First-principles data

CdMg3S2Te2 (Pm) (+0.75% biaxial strain in the (001) plane) was studied in DFT-PBEsol, where its computed E_g (direct) equals 0.924 eV.
BaSrSn₂Te₄ (P2/m, #10) was studied in DFT-PBEsol (remark: doubtful), where its total (electronic + ionic) dielectric constant equals 32.9.
delta′-dititanium nitride (biaxially strained by -1% in the (001) plane) was studied in DFT-PBEsol (remark: without LO-TO splitting), where its ω_max(Γ) equals 666 cm-1.
fluorite-type SrCl2 (Fm-3m) (-0.8% uniaxial strain along [110]) was studied in GW (G₀W₀@r2SCAN), where its computed E_g (direct) equals 8.246 eV. When unstrained SrCl2 (Fm-3m) is measured, the band gap is 7.5 eV.
ScY₂Ga₂N₅ (R3m, #160) was studied in r2SCAN+D3(BJ) (remark: doubtful), where its directional harmonic mean hole mass ⟨1/m_h*⟩⁻¹ equals 4.848 m_0.
Within DFT (r2SCAN), CdZnO2 (C222) is found to have a unit cell dimension a of 4.887 Å, a unit-cell edge length b of 14.05 Å, a unit-cell edge length c of 4.834 Å, a mass density of 6.298 g/cm3 and a nearest-neighbor distance averaged over all atoms of 2.030 Å.
VMoPtNi (Pmmm, #47) was studied in HSEsol, where its average DOS within approximately ±0.2 eV of the Fermi level equals 0.641 states/eV per atom and its mean Fermi speed equals 3.797 10⁵ m/s.
Within DFT (r2SCAN), MgYScHfO₆ (R3, #146) (biaxially strained by -2.4% in the (0001) plane) is found to have a unit cell dimension a of 5.308 Å, a unit-cell edge length c of 14.50 Å, a mass density of 6.091 g/cm3, a nearest-neighbor distance averaged over all atoms of 2.042 Å, a shortest Hf–neighbor distance in the first coordination shell of 2.019 Å and a largest Hf–ligand distance in the first coordination shell of 2.150 Å.
Cu₂InGaTe₂Se₂ (Fmm2, #42) was studied in B3LYP, where its computed band gap E_g equals 0.83 eV.
Within WC, SbAlNP (P222₁, #17) is found to have an average DOS within approximately ±0.2 eV of the Fermi level of 0.145 states/eV per atom.
ZrRuC (P-62m, #189) was studied in WC (remark: doubtful: it includes the strain energy of another functional's geometry), where its ΔH_f equals -0.35 eV/atom.
Within DFT-PBEsol, Co2MnAl (P4/mmm) (remark: without LO-TO splitting) is found to have an ω_max(Γ) of 381 cm-1.
In₂GaAlP₃As (Cm, #8) was studied in DFT (r2SCAN) (remark: without LO-TO splitting), where its ω_max(Γ) equals 398 cm-1.
Within hybrid DFT (HSE06), YCuOSe (P4/nmm) (at 7.5 GPa) is found to have a computed E_g (direct) of 2.795 eV. When YCuOSe (tetragonal, P4/nmm) at ambient pressure is measured, the optical gap is 2.58 eV (powder, direct, diffuse reflection).
CsRbTl₂Hg₂S₄ (P2, #3) (biaxially strained by +0.5% in the (001) plane) was studied in mTASK, where its computed band gap E_g equals 3.46 eV.
Ti₄TaWAl₆ (C2/m, #12) was studied in HSE12s+SOC, where its average DOS within approximately ±0.4 eV of the Fermi level equals 0.505 states/eV per atom.